Computed values

r2SCAN run on Cu2Mn3O8 (No. 12) finished: density = 4.86 g/cm³, cohesive energy = 4.59 eV/atom, states at Fermi level = 0.077 per eV per atom [experiment: density = 5.23 g/cm³ (monoclinic, single crystal, directly measured density, not X-ray)]